Simulation summary

When ZrGeO4 (zirconium orthogermanate) (space group Pmn21, #31) is calculated with PBE, the reciprocal of the direction-averaged inverse hole effective mass is 1.856 m_e, the G_VRH is 100.4 GPa, the polycrystalline Young's modulus (Hill) is 257.6 GPa, the polycrystalline Poisson's ratio ν (Hill average) is 0.283 and the speed of sound (longitudinal, polycrystalline) is 7.751 km s⁻¹.